First-principles data

formula & space group & functional & result \\
\hline
NiRh2O4 & Fd-3m & r²SCAN & net magnetic moment μ 0.0 μ_B/atom \\
intermetallic Lu₃Pt₄ & R-3 & GGA-PBE & E_f -1.2 eV per atom \\
KFeO (potassium iron oxide) & I4/mmm & r²SCAN & D_calc 2.97 g/cm3; energy relative to competing phases 212 meV atom⁻¹; cohesive energy 3.84 eV per atom \\
CsK₂CdI₅ (cesium potassium cadmium iodide) & I4/mcm & HSE & computed E_gap 3.5 eV \\
Co3GeSi2 & P21 & GGA-PBEsol & volume per atom 11 Å³ per atom \\
LiGd₅Tl₂N₂ (lithium gadolinium thallium nitride) & P4/mmm & r²SCAN & E_f -1.0 eV per atom \\
Ba₂TiO₄ (barium orthotitanate) & Fddd & r²SCAN & computed E_gap 4.2 eV \\
Rb₂MgCl₄ (rubidium magnesium chloride) & I4/mmm & r2SCAN0 & computed E_gap 7.4 eV \\
NaBeAsO₄ & Pc & r²SCAN & r2SCAN high-frequency relative permittivity 2.61 \\
CsUS₃ (cesium uranium sulfide) & Pm-3m & r2SCAN+rVV10 & D_calc 5.45 g/cm3; energy relative to competing phases -43 meV atom⁻¹; cohesive energy 4.87 eV per atom \\
Ce₂AlCrO₆ (cerium aluminum chromium oxide) & Fm-3m & r²SCAN & E_f -3.3 eV per atom \\
intermetallic CaNiSn & I4₁md & r²SCAN & net magnetic moment μ 0.0 μ_B/atom \\